Calculated properties

| Compound | Space group | System | Method | Remark | Result |
|---|---|---|---|---|---|
| Ti-substituted rutile GeO₂ (P42/mnm) ([Ti] = 1.5×10²¹ cm⁻³, 4.17% of Ge sites) | - | periodic array of neutral dopants, at the undoped r2SCAN lattice, no spin-orbit coupling | DFT (r2SCAN) | not checked against measurements | ε̄ − E_V of the second-lowest Ti d level in the conduction band 3.35 eV; bottom of the second-lowest titanium d level in the conduction band above the valence band edge 3.24 eV; upper band edge of the 2nd-lowest Ti d level in the CB above the VB edge 3.45 eV; occupation of the second-lowest conduction-band Ti d level 0.0 %; on-site Ti contribution to the second-lowest Ti d state in the conduction band 81 % |
| BN | F-43m | cleavage along the (111) plane, cut between atomic planes 1.56 Å apart, with B outermost on one side and N on the other | DFT (r2SCAN) | not checked against measurements; the slab has begun to turn into another phase; may depend on the slab's thickness | unrelaxed cleavage energy (total for both faces) 13.17 J/m2; unrelaxed cleavage energy per broken bond 4.64 eV |
| CH₃-terminated Si(111) (one CH₃ per surface Si atom) | - | surface Si atom (bonded to 3 Si, and to C of the adsorbate; 1.9 Å below the adsorbate-free surface's top heavy atom) beside reacted C2H4 (turned into C3H7 (with CH3 from the slab, on Si)), coverage 0.87 per nm² | r2SCAN on r2SCAN+rVV10 geometries | other products may be lower | Si Bader charge (ground state) 0.74 e; atoms-in-molecules (AIM) charge on Si with the core vacancy present and its charge counted -0.79 e |
| reaction Hf(NH3)CpCl3* → Hf(NH3)CpCl2* + Cl* on Hf/N-terminated HfN(100) | - | - | harmonic transition-state theory on optB88-vdW//rev-vdW-DF2 | the same calculation in rev-vdW-DF2 missed its lab check on barriers | log₁₀(k_−1/s⁻¹), reverse step, per site with θ = 1 for each reacting adsorbate, T = 300 °C 12.8 |
| the gas-phase dissociative electron attachment e⁻ + TiCl3(dmae) → TiCl2(dmae)⁻ + Cl | - | dmae: 2-dimethylaminoethoxo | r2SCAN-D4//ωB97X-D3(BJ) | not checked against measurements | E_th (thermochemical, 0 K) 3.27 eV |
| GaN | P6₃mc | lattice N atom given an initial recoil energy, wurtzite structure, bonded to 4 Ga, 192-atom cell at 0 K, kicked along [0.19 0.81 -1 0.17], 14° from pointing at a bonded neighbour, on a line that passes 0.5 Å from the Ga atom 1.9 Å ahead | r2SCAN molecular dynamics | not checked against measurements; from the kinematics of one head-on collision with a free atom | threshold Xe ion energy for any lasting displacement damage 56.5 eV; knock-on threshold E_th (incident electron energy, any stable defect) 113 keV |
| originally bare, Si–O–Si-bridged α-quartz SiO₂(0001) to which HF has been added at 0.7 per nm² | - | recoil ejection of SiF from the surface, kick along the outward normal to the group SiF as a whole, which has 3 Si-O bonds to the surface and whose Si lies 1.52 Å below the highest atom, 1.44 nm² cell at 0 K, one trajectory after a recoil of 23.94 eV | r2SCAN molecular dynamics | - | backward pull on the SiF unit 5.48 fs into the trajectory 10.83 eV/Å; backward pull on the SiF unit 11.2 fs into the trajectory 12.64 eV/Å; backward pull on the SiF unit 18.69 fs into the trajectory 6.73 eV/Å; backward pull on the SiF unit 27.58 fs into the trajectory 2.57 eV/Å; backward pull on the SiF unit 36.5 fs into the trajectory 2.22 eV/Å; backward pull on the SiF unit 48.49 fs into the trajectory 1.56 eV/Å |
| solid Os2(C5Me5)2H4 | - | molecular crystal, space group P2/c, 2 formula units per primitive cell | rev-vdW-DF2 | - | average Os-C bond distance 2.203 angstrom; average bridged Os–Os distance 2.465 angstrom; closest approach of carbon and hydrogen atoms in different molecules 2.61 angstrom; intermolecular d_min(H···H) 2.15 angstrom; intermolecular d_min(C···C) 3.45 angstrom; closest approach of osmium and carbon atoms in different molecules 4.23 angstrom |
| In-deficient site (V_In) with 2 H added, close to the a-HfO₂/a-In₂O₃ interface | - | 3.0 Å into the amorphous In2O3 from interface 1 | hybrid DFT (HSE06) | one site in one model; shallow levels aren't counted; includes a wider rearrangement of the stack | q(E_F = E_VBM), a-In₂O₃ 5 e; equilibrium charge state at E_F = E_C in a-In₂O₃ -1 e |
| HfF₄(100) with a single extra HfF₄ formula unit | - | reaction Hf* + 4 F* + Ga(NMe2)3(g) → HfF3(NMe2)(g) + GaF(NMe2)2(g) at the added Hf atom (originally bonded to 6 F), 1.52 nm² cell | r2SCAN+rVV10 | this method missed its lab check on which materials etch | energy of the overall reaction per atom removed 2.48 eV |
| monoclinic HfO2 | P21/c | In on Hf's site next to Sn on Hf's site, charge -1, atom: Sn with 7 O at 2.04 to 2.43 Å, part of the defect | HSE06 ΔSCF on r2SCAN geometries | such values missed their lab check, which had only other elements | Sn 3d core-level binding energy shift relative to substitutional Sn on the Hf site in charge state 0 -0.24 eV |
| inward diffusive transport of F at the mixed Si–Ti termination of Ti₅Si₃(0001) | - | the most weakly bound atom of an adsorbed layer of 4.2 F atoms/nm² (2 per cell), with the others left on the surface, from its most stable site on the surface to that up to 2.15 Å deep | BEEF-vdW on rescaled rev-vdW-DF2 geometries | not checked against measurements; the saddle leads to a state with another adatom moved | overall energy barrier without zero-point correction 1.62 eV |
| amorphous mixed oxide of indium, gallium and zinc in the atomic proportions 1:3:2 | - | O atom (bonded to 1 In, 1 Ga and 1 Zn; to 1 In, 1 Ga and 2 Zn without the defect; 2.94 Å from the defect) at an O vacancy holding one H (charge -1; as H on metal; the missing O was bonded to 2 Ga and 1 Zn; nearest metals Ga at 1.6 Å, Zn at 1.7 Å, Ga at 1.9 Å, Ga at 2.9 Å and Zn at 3.4 Å) | HSE06 on r2SCAN geometries | such values missed their lab check; a learned potential made the glass; it may ionize in a larger cell; metals trap two of the electrons, and in HSE06 such forms are almost never as stable as charge +1 | nuclear quadrupole coupling constant C_Q of ¹⁷O 5.79 MHz |
| Ru | P6₃/mmc | ordered alloy formed by replacing 1 out of every 16 Ru atoms with Ni, neutral Ru15Ni cell of symmetry P-6m2, in tension along [0001], other stresses relaxed | DFT (r2SCAN) | run without spin, though a magnetic state lies lower at the highest stress | lateral strain ε_lat parallel to [2-1-10] at 1% axial extension -0.2 %; lateral strain ε_lat parallel to [2-1-10] at 2.5% axial extension -0.6 %; lateral strain ε_lat parallel to [2-1-10] at 5% axial extension -1.0 %; lateral strain ε_lat parallel to [2-1-10] at 7.5% axial extension -1.4 %; lateral strain ε_lat parallel to [2-1-10] at 8.8% axial extension -1.6 %; lateral strain ε_lat parallel to [2-1-10] at 10% axial extension -1.9 % |
| ZrSiO₄ | I4₁/amd | P–N complex (P_Si–N_O), in its lowest form at each charge | hybrid DFT (HSE06) | not checked against measurements | (0/2-) thermodynamic transition level above the valence band edge 6.08 eV; rate of change with pressure of E_T − E_V for the (0/-2) level 28 meV/GPa; pressure coefficient of the (0/-2) transition level relative to the conduction band, as depth below the CBM -1 meV/GPa |
| hydroxylated β-Ga2O3(010), with 5.8 terminal OH and 5.8 bridging OH per nm² | - | reaction O-GaEt2* + O3 → O-GaEt(OOOEt)* (oxidant's insertion; following O-H* + GaEt3 → O-GaEt2* + C2H6; the grafted Ga is bonded to one O and one OH of the surface), 1.37 nm² cell | r2SCAN+rVV10 | - | ZPE contribution to the overall reaction energy, from the separated reactants to the product 0.16 eV |
| alpha-Al₂O₃ | R-3c | Zn–C complex (Zn_Al–C_Al), charge +2, spin 1, about C1 symmetry, nucleus: Zn with 5 O at 1.92 to 2.12 Å, part of the defect, 1.96 Å from the atom with the most spin | hybrid DFT (HSE06) | - | N↑ − N↓ in the atom's Voronoi cell 0.019 electrons; s-projected spin magnetization within the atom's PAW sphere -0.004 electrons; integrated p spin density inside the atomic PAW sphere -0.004 electrons; d-orbital spin population in the atom's PAW sphere 0.026 electrons |
| post-reactive complex for InH₂(CH₃) + BH₃ → InH₃ + BH₂CH₃ (ligand exchange, gas phase) | - | singlet | ωB97X-D3(BJ) | - | In–C distance (bond broken in the reaction) 3.48 angstrom; Mayer bond order of the reaction's scissile In–C bond 0.00; B–H distance (bond broken in the reaction) 3.47 angstrom; Mayer bond order of the reaction's scissile B–H bond 0.00; distance between the In and H atoms that become bonded in the reaction 1.70 angstrom; bond order (Mayer) of the In–H bond formed on going from reactants to products 0.96 |
| Ge(100)-(2×1):H with one H per dimer atom | - | etch step (*Ge)2(*GeH)Ge(CH3) + HCl(g) → (*Ge)2GeCl(CH3) + *GeH2 (HCl breaking the Ge-Ge dimer bond), 1.28 nm² cell | HSE06-D3(BJ)//r2SCAN+rVV10 with a ωB97M-V cluster correction | r2SCAN+rVV10 missed its lab check on barriers | activation barrier relative to the adsorbed reactants 1.48 eV; barrier height relative to the separated reactants 1.34 eV; E_a (reverse) 1.84 eV; effective activation energy E_a,eff (greatest rise from any state to any later state) 1.48 eV |
| rutile GeO₂ | - | Cr at the Ge position (Cr_Ge), charge +1, spin 1/2, about D2h symmetry, nucleus: Ge with 6 O at 1.86 to 1.92 Å, 3.44 Å from the atom with the most spin, mean of 4 alike | hybrid DFT (HSE06) | the isotropic part lacks core polarization | smallest-magnitude principal value of the ⁷³Ge hyperfine tensor -2.04 MHz; ⁷³Ge A-tensor principal component (second largest in magnitude) -2.05 MHz; ⁷³Ge principal hyperfine coupling constant (largest in magnitude) -2.42 MHz |
| amorphous La2Si2O7 | - | reaction Si-O + HCl → Si-Cl + H-O of one molecule with one Si-O bond, at one 1.69 Å bond picked as typical, with the attacked Si bonded to 4 O, and the leaving O to 2 Si and 1 La at angles of 90° and 135° to the bond | r2SCAN on r2SCAN+rVV10 geometries | the same calculation in r2SCAN+rVV10 missed its lab check on reaction energies; a learned potential made the glass; other bonds change too; the search is unsure in glasses with a metal; includes a lasting rearrangement of the glass | net reaction energy E_rxn (reference: molecule in vacuum and empty glass matrix, negative values favorable) 3.03 eV |
| zincblende Zn₀.₆₇Mg₀.₃₃O with 2.08% Si and 2.08% charge-compensating vacancies on the cation sublattice | - | stress-free, one quasi-random Zn30Mg16SiO48 cell | r2SCAN+rVV10 | - | average effective coordination number of O 3.8; mean bond distance of O to its bonded neighbours 1.942 angstrom |
| glassy Zr₂Al₂O₇ | - | reaction Zr-O + NH3 → Zr-NH2 + H-O of one molecule with one Zr-O bond, mean over 3 typical bonds | r2SCAN+rVV10 | this method missed its lab check on reaction energies; a learned potential made the glass; the search is unsure in glasses with a metal; at some sites the attacked bond doesn't fully break; at some sites it includes a lasting rearrangement of the glass | net reaction energy E_rxn (reference: molecule in vacuum and empty glass matrix, negative values favorable) 2.36 eV |
| AlH(CH₃) on Al/Ir-terminated IrAl(110) with 9.8 preadsorbed F atoms/nm² | - | 1.02 nm² cell | r2SCAN+rVV10//rev-vdW-DF2 | the same calculation in rev-vdW-DF2 missed its lab check on clean surfaces; the surface itself rearranges; the layer rearranges into a higher form than its reference, and a lower one may exist; the layer has a lower arrangement that the search missed; the search may have missed a lower arrangement of the layer; may include a further rebuilding of the surface | formation energy relative to Al(s) and CH₄(g) -3.57 eV |